Calculated properties

unsupported 6-cation-layer ZrO2 (001) slab cleaved from the tetragonal P42/nmc phase, indexed on a 3.6 × 3.6 × 5.2 Å cell, 2×1 cell, bare; LDA on r2SCAN+rVV10 geometries (remark: not checked against measurements; it may have no barrier to the lower form; only metastable); surface energy (mean of both faces) 1.67 J/m²; energy relative to the bulk monoclinic (P21/c) phase 502.8 meV per cation; magnitude of the difference between its faces' vacuum levels 0.00 eV
amorphous GaZnO_x (Ga/Zn = 1/1), Ga atom (bonded to 4 O; 3.00 Å from the defect) (the lower in coupling of 2 such) at interstitial H (charge -1; as a hydroxyl; nearest metals Zn at 2.2 Å, Zn at 2.4 Å, Ga at 2.5 Å, Ga at 3.0 Å and Ga at 3.0 Å); LAK on r2SCAN geometries (remark: such values missed their lab check; a learned potential made the glass; metals trap two of the electrons; includes a lasting rearrangement of the glass); quadrupole coupling C_Q of ⁷¹Ga 14.0 MHz
F-43m phase of GaP with Te-for-P substitution at 6.25% of the P positions (doping level 1.5×10²¹ cm⁻³), periodic array of neutral dopants, at the undoped r2SCAN lattice, site symmetry -43m; r²SCAN (remark: not checked against measurements); mean nearest-neighbor distance of Te 2.642 Å; displacement of Te from the lattice site 0.00 Å; mean nearest-neighbor distance of the replaced atom in the undoped host 2.361 Å
single Re atom on freestanding 1T-PtS2 monolayer with two S vacancies at nearest sites on opposite faces, where it lands, in a periodic sheet of 46 atoms; HSE06+rVV10 on r2SCAN+rVV10 geometries; highest filled level relative to the vacuum (on the atom's side) -6.08 eV; lowest empty level relative to the vacuum (on the atom's side) -4.67 eV